First-principles data

crystal; space group; case; functional; remark; Fermi-surface average of vF [10⁵ m/s]
TaNi; Pm-3m, cubic; on the lattice of TaCu; GGA-PBEsol; doubtful; 3.288